{"compound": "Ga1 In1 N2", "space_group": "No. 156", "method": "SevenNet-l3i5 (machine-learned potential)", "B0 [GPa]": 141}